{"compound": "CuAu-I ordered InGaAs2", "method": "DFT (r2SCAN)", "calculated direct band gap [eV]": 0.299, "experiment": "Ga0.5In0.5As (alloy, F-43m): band gap = 0.72 eV (polycrystal, 300 K, direct, n = 5e16 to 2.5e18 cm-3, photoconductivity)"}
{"compound": "HfSnO4", "space_group": "No. 14", "method": "DFT (PBE)", "calculated direct band gap [eV]": 2.515}